Calculated properties

Formula; Space group; Theory; Maximum local magnetic moment [μ_B]; μ_0M [T]; Magnitude of the spin polarisation P at the Fermi energy [%]; Energy gain of the FM state over the most stable alternative spin configuration [meV per magnetic atom]
Ca2 Mn1 O6 V1; P21/c; r²SCAN+U; 3.23; 0.43; 100; 8